Calculations on Au2Se2BrCl [P1] with r²SCAN+D3(BJ) yield a maximum zone-centre vibrational frequency of the computational cell of 323.2 cm^-1 and an E_mix (ref. AuSeCl and AuSeBr, both P-1) of 0.276 meV per atom.